compound; space group; system; functional; mean outward shift of the defect site's first shell of neighbours [Å]; largest shift of a host atom [Å]
trigonal Mo2V2SeTe7; P3m1, no. 156; neutral Mo vacancy (Vac(Mo)) (site 1 of 2), simulation box of 36 atoms; r2SCAN+rVV10; -0.084; 0.093
monoclinic Ge5Si7; Cm, no. 8; neutral Si vacancy (VSi) (site 2 of 7), simulation box of 36 atoms; DFT (PBEsol); -0.236; 0.275